DFT results

1. RhPd$_{2}$Be$_{2}$ (I4/mmm): r2SCAN ΔE$_{f}$ -0.5 eV atom⁻¹